rVV10 gives Fe-site Sb in mackinawite (FeS) (1 out of 16) (remark: doubtful) a spin polarization P close to the Fermi level of -4.73 %, a net μ_spin per cell of 2.699 μB and a highest spin moment of any atom of 1.789 μB.
DFT (PBEsol) gives Ce2BiO2 (I4/mmm, tetragonal) a spin polarization P close to the Fermi level of 89.24 % and a highest spin moment of any atom of 0.536 μB.
DFT (PBEsol) predicts that the (111) surface of CrAu3 (Pm-3m) (9.3 Å film) has a spin polarization P close to the Fermi level of 36.77 % and a highest spin moment of any atom of 3.756 μB.
DFT (PBEsol) predicts that a (010)-oriented surface of RbCuBr3 (Pbcn, orthorhombic) (18.3 Å thick film) (remark: not the ground state) has a spin polarization P close to the Fermi level of -1.23 % and a highest spin moment of any atom of 0.397 μB.
LAK gives O3-NaTiO2 (remark: doubtful) a spin polarization P close to the Fermi level of 81.99 % and a highest spin moment of any atom of 0.868 μB.
DFT (PBE) predicts that the (010) surface of CoAgCu3 (Imm2) (3.7 Å film) has a spin polarization P close to the Fermi level of -64.48 % and a highest spin moment of any atom of 1.893 μB.
revPBE predicts that a (110)-oriented surface of CoPt2Cu (Pmmm, orthorhombic) (6.5 Å thick film) (remark: doubtful) has a spin polarization P close to the Fermi level of -63.63 %.
DFT (PBEsol) gives a (111) film of Ni3Ga (about 8 Å thick) a spin polarization P close to the Fermi level of -38.44 % and a highest spin moment of any atom of 0.279 μB.
DFT (r2SCAN) gives Pt substituting for Co (next to 2 Co, 4 Fe and 6 Ni) in Fe2Co3Ni3 (Pmmm) (16.7% Pt) a spin polarization P close to the Fermi level of -57.99 %, a net μ_spin per cell of 24.89 μB and a highest spin moment of any atom of 3.057 μB.
DFT (PBEsol) gives a (110)-oriented surface of CsCl-type FeRh (8.4 Å thick film) a spin polarization P close to the Fermi level of -54.11 % and a highest spin moment of any atom of 3.217 μB.
DFT (PBEsol) gives a (001)-oriented film of TiAu2 (≈13 Å thick, Au → Ag substitution at the outermost Au sites) (remark: doubtful) a spin polarization P close to the Fermi level of 24.25 %.
DFT (PBE) predicts that a (010)-oriented surface of HfVO4 (Cmmm, orthorhombic) (10.0 Å thick film) (remark: doubtful) has a spin polarization P close to the Fermi level of 100 %.
DFT-LDA predicts that a neutral Fe monovacancy (site 3 of 3) in Fe7Ru (P-6m2, hexagonal) (24-atom supercell) (remark: doubtful) has a spin polarization P close to the Fermi level of 2.18 %, a net μ_spin per cell of 5.216 μB and a highest spin moment of any atom of 1.016 μB.
PW91 predicts that Ni-site Cu in C1b NiMnSb (Cu doping level: 25%) (remark: doubtful: the average over energy may be far from the value at the Fermi level itself, and can even change the other way) has a spin polarization P close to the Fermi level of 51.84 %.
rev-vdW-DF2 predicts that a neutral Si monovacancy in MoMn2Si (Fm-3m, cubic) (32-atom supercell) (remark: doubtful: the average over energy may be far from the value at the Fermi level itself, and can even change the other way) has a spin polarization P close to the Fermi level of -29.40 %.
DFT (PBE) gives a neutral Sr monovacancy in SrFe2As2 (I4/mmm, tetragonal) (25-atom supercell) (remark: doubtful: the cells may be in different spin or electronic states, so their differences needn't come from the stated change) a spin polarization P close to the Fermi level of -6.26 %, a net μ_spin per cell of 0.538 μB and a highest spin moment of any atom of 1.093 μB.